Simulation summary

Zr2Hf2SeS4Te3 [Pm] by HSE06+D3(BJ) => mean atomic volume 24.4 Å3/atom